Compound  Symmetry  System  Theory  Remark  Result
orthorhombic Pd1 Si1  Pnma  suspended 0.45 nm diameter [100]-oriented nanowire, 6 atoms/cell, cell formula Pd3Si3, 300 K, I ∥ wire axis  PBEsol + non-self-consistent spin-orbit coupling on rescaled r²SCAN geometries  not checked against measurements; partly reconstructed from the ideal cut  ballistic conductance for a Fermi level shift of -0.2 eV 0.730 G₀; ballistic conductance for a Fermi level shift of -0.1 eV 0.0516 G₀; ballistic conductance for a Fermi level shift of +0.1 eV 0.145 G₀; ballistic conductance for a Fermi level shift of +0.2 eV 1.31 G₀
orthorhombic Al1 Cu3  Pmmn  suspended 0.64 nm diameter [001]-oriented nanowire, transport along the wire at 300 K, repeat unit Al3Cu9 (12 atoms), axes chosen so that a is shorter than b  DFT-r2SCAN  not checked against measurements; partly reconstructed from the ideal cut; another spin state competes  ballistic conductance for a Fermi level shift of -0.2 eV 3.05 G₀; ballistic conductance for a Fermi level shift of -0.1 eV 3.22 G₀; ballistic conductance for a Fermi level shift of +0.1 eV 2.76 G₀; ballistic conductance for a Fermi level shift of +0.2 eV 3.08 G₀
hexagonal Pd2 Si1  P-62m  suspended 0.87 nm diameter [2-1-10]-oriented nanowire, 27 atoms/cell, cell formula Pd18Si9, 300 K, I ∥ wire axis  PBEsol on rescaled r²SCAN geometries  not checked against measurements; partly reconstructed from the ideal cut; very sensitive to the Fermi level  ballistic Landauer conductance 3.21 G₀; Sharvin conductance per unit area 0.428 ×10¹⁵ S/m²; ballistic conductance per unit area relative to bulk 1.21; conductivity relative to bulk at the same constant relaxation time 1.02
tetragonal Al3 Ru2  I4/mmm  suspended 0.63 nm diameter [100]-oriented nanowire, 7 atoms/cell, cell formula Al4Ru3, 300 K, I ∥ wire axis  PBEsol on rescaled r²SCAN geometries  not checked against measurements; its moments gain little, and may vanish with more k-points  ballistic conductance for a Fermi level shift of -0.2 eV 6.75 G₀; ballistic conductance for a Fermi level shift of -0.1 eV 5.28 G₀; ballistic conductance for a Fermi level shift of +0.1 eV 2.80 G₀; ballistic conductance for a Fermi level shift of +0.2 eV 2.98 G₀
hexagonal Re  P63/mmc  suspended 1.25 nm diameter [0001]-oriented nanowire, periodic cell of 37 atoms, current parallel to the wire, at 300 K  DFT-r2SCAN  not checked against measurements  ballistic conductance for a Fermi level shift of -0.2 eV 13.1 G₀; ballistic conductance for a Fermi level shift of -0.1 eV 14.2 G₀; ballistic conductance for a Fermi level shift of +0.1 eV 9.94 G₀; ballistic conductance for a Fermi level shift of +0.2 eV 10.4 G₀